Calculated properties

Q: What does spin-polarised G0W0@HSE06 give for ZnFe(CO3)2 (space group R-3) (start: HSE06)?
A: The height of the lowest empty d state above the conduction band bottom from one-shot GW on top of HSE06 is 0.29 eV.